DFT results

r2SCAN+rVV10 run on Pt (111), bare, reaction BuPO3H2 → C4H10O3P* + H* (by C-H scission; BuPO3H2 = butylphosphonic acid), simulation cell cross-section 1.07 nm² (remark: its electronic state is in doubt) finished: Bader charge of the reacting Pt atom at the transition state = 0.04 e, Bader charge of the reacting C atom at the transition state = -0.11 e, Bader charge of the reacting H atom at the transition state = 0.09 e